germanium (100) surface in the 2×1 reconstruction with one hydrogen atom at each end of every dimer, etch step (*Ge)GeH3 + *Ge-H → *Ge + *Ge + GeH4(g) (GeH4 leaving, with a neighbour's H; once the site has reacted with 2 H2), simulation cell of 1.28 nm² by HSE06-D3(BJ)//r²SCAN+rVV10 with a ωB97M-V cluster correction (remark: r2SCAN+rVV10 missed its lab check on barriers) → activation barrier 1.61 eV, effective barrier (largest energy rise from an earlier to a later state along the pathway, including desorption) 1.80 eV
monoclinic hafnium dioxide, Sc–W defect pair (Sc_Hf–W_Hf), charge +2, spin 1/2, about C1 symmetry, nucleus: Sc with 7 O at 2.09 to 2.30 Å, part of the defect, 2.18 Å from the atom with the most spin by PBEsol on HSE06 geometries → N↑ − N↓ in the atom's Voronoi cell -0.006 electrons
niobium mononitride (NbN) (P-6m2, no. 187), Ag in an interstitial position (Ag_i) by optB86b-vdW on r²SCAN geometries (remark: not checked against measurements; a lower, disordered structure isn't counted) → heat of solution of Ag from bulk silver 13.24 eV
rutile stannic oxide (P42/mnm, no. 136), Ni-on-Sn substitution (Ni_Sn), charge -2, spin 1, about D2h symmetry, nucleus: O with 2 Sn at 1.99 to 2.01 Å and 1 Ni at 2.09 Å, 2.09 Å from the atom with the most spin, mean of 4 alike by r²SCAN on HSE06 geometries (remark: in a test radical the isotropic part was over 25% off the all-electron value) → isotropic hyperfine parameter a for ¹⁷O -24.2 MHz, A_dip(¹⁷O) (A∥ = A_iso + 2A_dip) -4.17 MHz
bare α-Al2O3(0001), reaction SiH2Cl2 → SiH2Cl* + Cl* (dissociative adsorption), in-plane supercell area of 1.37 nm² by HSE06-D3(BJ)//r²SCAN+rVV10 (remark: not checked against measurements) → binding energy of the reactant to the surface (negative if bound) -1.09 eV, final-state energy referenced to the separated reactants -2.02 eV, ΔE from the isolated reactants to the product at the lowest-energy site found -2.58 eV
hydroxylated (101) face of α-cristobalite SiO2 with 4.9 OH nm⁻² present as single silanols, band of the bend of OH bonded to Si (mixed with the Si-O stretch of OH bonded to Si; motion of the slab's own bonds; 4 modes per cell) at the reacting site after the step O-SiMe3* + SiCl4 → O-SiCl3* + SiMe3Cl (earlier: SiMe3(NMe2) binds at O-H and loses NMe2 as HNMe2), in-plane cell area of 1.6 nm² by r²SCAN+rVV10 (remark: such values missed their lab check in r2SCAN+rVV10; the product may have lower forms) → ω_harm (lowest mode of the band) 863 1/cm, position of the band's highest-lying mode in the harmonic approximation 914 1/cm, harmonic vibrational frequency for an electric field normal to the surface 906 1/cm, IR frequency in the harmonic approximation, with the E-field along the surface 872 1/cm
tantalum diboride (TaB2) (P6/mmm, no. 191), vacancy-mediated migration of Ge, replacing tantalum, with a tantalum-site vacancy as its partner by r²SCAN → germanium Bader net charge in the minimum-energy state 0.66 e, magnetic moment of the germanium atom in the minimum-energy configuration 0 μB, defect relaxation volume in the ground state -0.7 Å³, shortest Ge–B interatomic distance in the most stable configuration 2.18 Å
N vacancy decorated with 2 H atoms in the interfacial region of Al2O3 on GaN(0001), Al2O3/GaN interface 2, nitrogen-polar (000-1) orientation of the GaN, 6.2 Å into the GaN by HSE (remark: one site in one model) → net spin moment of the cell at charge +2 1 μB, highest Hirshfeld atomic spin density, on Ga, q = +2 0.28 μB
pristine Al(111) slab, band of the twist of CH2 bonded to C and Ru (mixed with the rock of CH2 bonded to C and Ru; the lower in wavenumber of 2 such; one mode per cell) at the reacting site after the step Ru(dmbd)(CO)3 → Ru(dmbd)(CO)2* + CO* (dmbd = 2,3-dimethylbutadiene), in-plane cell area of 1.1 nm² by rev-vdW-DF2 (remark: such values missed their lab check in r2SCAN+rVV10; the product may have lower forms) → vibrational frequency in the harmonic approximation 754 1/cm
polar-face SiO2/4H-SiC structure with one Si atom near the interface replaced by C, amorphous SiO2 on 4H-SiC(000-1) (C face), interface no. 2, 2.3 Å from the interface into the SiO2, site with 4 O nearest neighbours by HSE (remark: one site in one model; this method missed its lab check) → isotropic HFCC (17O) of the atom with the largest spin population, charge state +1 -39.4 MHz
beryllium and germanium co-doped AlN, hexagonal BN-like polymorph with planarity enforced, 4.17% and 4.17% of cation sites respectively, zero external stress, random alloy modelled by one Al44Be2Ge2N48 SQS by HSE06 on r²SCAN+rVV10 geometries (remark: not checked against measurements) → E_VBM − E_VBM(wurtzite), aligned at the anions 1.13 eV, conduction band minimum relative to that of the wurtzite phase, anion-aligned 0.05 eV
lone N2 molecule on free-standing 2D h-BN with an 16-atom vacancy of four rings in a pyrene arrangement, the pore rim of 10 atoms each carrying one H, upper-side physisorbed state, the relaxed defect's two faces being inequivalent and one denoted upper by HSE06-D3(BJ) on r²SCAN+rVV10 geometries → computed zone-center energy gap in a periodic sheet of 122 atoms 5.10 eV
gaseous SnOF, name: fluorooxotin by binary-encounter-Bethe (BEB) theory on G0W0 levels//ωB97X-D3(BJ) (remark: not checked against measurements) → total electron impact ionisation cross-section at 100 eV 6.32 Å², total electron impact ionisation cross-section at 200 eV 5.29 Å², total electron impact ionisation cross-section at 500 eV 3.26 Å², total electron impact ionisation cross-section at 1000 eV 2.01 Å²
perovskite-phase BaZrO3 with Sn occupying 2 of the Zr sites in 8 formula units, one quasi-random cell, stress-free, space group Cmcm, pseudocubic axes a ≤ b ≤ c, single domain at 0 K and fixed strain by GGA-PBEsol (remark: the same calculation in r2SCAN+rVV10 missed its lab check; its symmetry isn't settled) → mean static dielectric constant ε_0 41.0, static dielectric constant ε_0 in the a direction 39.3, static dielectric tensor component ε_bb 39.3, c-axis static κ 44.5
fluorinated wurtzite ZnO(10-10), with 11.9 F per nm², ligand transfer F* + PCl3 → Cl* + PFCl2, which hands Cl to a top Zn atom (originally bonded to 4 F and 1 O), 1.34 nm² cell by ωB97M-V//r²SCAN+rVV10 (remark: not checked against measurements; the surface is metastable, as it has a lower form) → adsorption energy E_ads prior to reaction, with negative values for exothermic adsorption -0.57 eV, energy of reaction from the isolated reactants to the adsorbed products, without desorption -0.66 eV, reaction energy from the separated reactants to the separated products, in the surface's lowest form found -0.92 eV
an extra Rh atom in borosilicate glass with four B to 15 Si, mean over cells' lowest sites by HSE06 on r²SCAN geometries (remark: not checked against measurements; the glass is a bond-switching model; inside a band) → (3+/2+) CTL above the VBM -0.79 eV
Al vacancy near the interface of SiO2 on the polar faces of Al0.25Ga0.75N, distance into Al0.25Ga0.75N from interface 1 of 5.8 Å, interface 1 being the metal-polar (0001) face of Al0.25Ga0.75N against SiO2, neighbours 4 N by TASK (remark: one site in one model; not converged with the cell's size; the same calculation in HSE06 missed its lab check) → trap energy E_T − E_V for the -1/-2 transition, with respect to the Al0.25Ga0.75N valence band 1.12 eV
Ge4Se3S (P-1), interstitial Mg, an ordered alloy by HSE (remark: a lower state may be missing; the guest may have taken a host atom's site; this method missed its lab check) → (2+/0) CTL above the VBM 0.81 eV, (2+/0) CTL below the CBM 0.66 eV
O_i near the a-HfO2/a-In2O3 interface, 1.7 Å into the amorphous HfO2 from interface 2, bonded to 2 In + 1 O at charge +2, bonded to 2 Hf + 1 In at charge -2, Fermi level at the VBM of amorphous In2O3, against O2 molecules by r²SCAN (remark: one site in one model; its depth differs with its charge; not checked against measurements) → defect formation energy in charge state +1 0.03 eV
wurtzite GaN (P63mc), B on Ga's site next to Sc on Ga's site, charge 0, atom: B with 4 N at 1.61 to 1.74 Å, part of the defect by PBEsol ΔSCF on r²SCAN geometries (remark: such values missed their lab check, which had only other elements) → ΔE_B(B 1s) relative to B_Ga (q = 0) -0.07 eV
rhombohedral yttrium oxide fluoride (R-3m, no. 166), Re-on-Y substitution (Re_Y) by HSE → minimum Re–O interatomic distance in charge state +1 1.99 Å, rhenium displacement from the lattice site in the +1 charge state 0.25 Å, minimum Re–O interatomic distance in charge state 0 1.95 Å, rhenium displacement from the lattice site in the 0 charge state 0.72 Å, minimum Re–O interatomic distance in charge state -1 1.96 Å, rhenium displacement from the lattice site in the -1 charge state 1.00 Å
MoF6* + SiI3* → MoF5* + SiFI3* over the Mo/Si-terminated (110) surface of the tetragonal polymorph of MoSi2 by optB88-vdW//rev-vdW-DF2 (remark: this method puts whole depositions too far uphill) → reaction energy for separately adsorbed reactants and products -1.98 eV
solid C4HF10Sb (SMILES FC(F)(F)[C](F)(F)[SbH][C](F)(F)C(F)(F)F), type: molecular crystal, space group: P21/c, Z (primitive): 4, model: ordered (actual crystal disordered) by rev-vdW-DF2 → crystal density 2.673 g/cm^3, unit cell dimension along the unique axis 14.637 Å
In2O3 with an amorphous structure, random atom, defectless by r²SCAN ΔSCF (remark: not checked against measurements; a learned potential made the glass) → In 3d BE shift vs. the defect-free film's In mean (average of 14 sites) 0.01 eV, E_b(In 3d, lowest of 14 sites) − E_b(In 3d, defect-free film mean) -0.31 eV, E_b(In 3d, highest of 14 sites) − E_b(In 3d, defect-free film mean) 0.35 eV, intersite spread in the chemical shift of the In 3d photoelectron binding energy (1σ, 14 sites) 0.18 eV, O 1s BE shift vs. the defect-free film's O mean (average of 56 sites) 0.02 eV, E_b(O 1s, lowest of 56 sites) − E_b(O 1s, defect-free film mean) -0.59 eV
O-site N in amorphous Ga-Zn mixed oxide ([Ga]:[Zn] = 1:2), O site originally coordinated by two Ga at 1.86 and 1.88 Å and one Zn at 1.96 Å by r²SCAN (remark: a learned potential made the glass; not checked against measurements, and a related check on crystals missed; the RPA puts such levels lower in energy; one site in one model) → (+/-) CTL below the CBM 1.15 eV
thermal ALD of CuAl2 on Al/Cu-terminated θ-CuAl2(101) from [CuI]3, then AlI3, then H2, doses: 10 Pa for 2 s then 100 Pa for 10 s then 100 Pa for 10 s, with 5 s purges by a mean-field microkinetic model on r²SCAN+rVV10//rev-vdW-DF2 (worse than guessing on published processes) (remark: this model missed its lab check; growth may be false or begin too cold, as the functionals may put it too far downhill; growth from the precursor alone may be false; saturation is unsure, as dense layers rebuild the surface; unlimited, CVD-like growth from an endless supply of gas, off the film's composition, with solid CuI favoured) → net per-cycle Al growth at 100 °C 0.00 atoms/nm², net per-cycle Cu growth at 100 °C 70 atoms/nm², net per-cycle Al growth at 200 °C 0.00 atoms/nm², net per-cycle Cu growth at 200 °C 7300 atoms/nm²
zirconium orthosilicate (ZrSiO4) (I41/amd, no. 141), F–vacancy defect pair (F_O–V_Zr), charge -1, atom: F with 1 Si at 1.62 Å and 1 Zr at 2.45 Å, part of the defect by r²SCAN ΔSCF (remark: such values missed their lab check, which had only other elements) → ΔE_B(F 1s) relative to F_O (q = +1) -1.69 eV, F 1s BE shift due to initial-state effects, relative to the F-on-O defect at q = +1 -1.79 eV, final-state contribution to the F 1s core-level shift relative to F on the O site in charge state +1 0.10 eV
amorphous In-Zn oxide (In:Zn = 1:1), In atom (bonded to 5 O at 2.09 to 2.35 Å), defect-free, quenched sample 6 by LAK on r²SCAN geometries (remark: such values missed their lab check, which had only other elements; a learned potential made the glass) → nuclear quadrupole interaction constant C_Q(¹¹⁵In) -129 MHz
interstitial H near the interface of amorphous SiO2 on monolayer MoS2, 0.4 Å into the monolayer MoS2 from interface 2, bonded to 1 O at charge +1, bonded to 1 S at charge -1 by TASK (remark: one site in one model; includes a wider rearrangement of the stack; the same calculation in HSE06 missed its lab check) → effective correlation energy U_eff at charge state 0 0.16 eV
disilicon dinitride oxide (Si2N2O) (Cmc21, no. 36), sinoite structure, axes c < b < a, shear on (001) along [110], other stresses relaxed by r²SCAN → Si-N bond length (most elongated bond of this type) under a shear strain of 0% 1.720 Å, Si-N bond length (most elongated bond of this type) under a shear strain of 1.4% 1.721 Å, Si-N bond length (most elongated bond of this type) under a shear strain of 3.5% 1.724 Å, Si-N bond length (most elongated bond of this type) under a shear strain of 7% 1.729 Å, Si-N bond length (most elongated bond of this type) under a shear strain of 10.5% 1.734 Å, Si-N bond length (most elongated bond of this type) under a shear strain of 14% 1.741 Å
amorphous In-Ga-Zn-O (In:Ga:Zn = 3:2:1), O atom (neighbours Ga at 1.96 Å (which has 5 O), Zn at 1.97 Å (4 O), Zn at 2.04 Å (5 O), In at 2.32 Å (6 O)), pristine structure from quench run 3, 1 eV line broadening, absolute energy scale set by the measured peak of ZnO by r²SCAN with half a core hole (remark: such values missed their lab check; a learned potential made the glass) → onset energy of the oxygen K-edge NEXAFS spectrum at the 0.25 Mb level 531.62 eV, O K-edge XAS centroid (528–548 eV) 539.00 eV, energy of the 1st of 3 peaks in the oxygen K-edge X-ray absorption spectrum 533.8 eV, O K-edge absorption peak energy (2nd of 3 peaks) 540.7 eV, energy of the 3rd of 3 absorption maxima at the oxygen K edge 544.9 eV
added nitrogen atom in amorphous W36Si14N50, saddle point that sets the percolation threshold energy in one cell, nearby W at 1.78, 1.95 and 2.42 Å by r²SCAN (remark: a learned potential made the glass) → Bader charge on N -1.29 e, approximate V̄_N per atom 14.4 Å³, max. host atom displacement (N moves most) 0.78 Å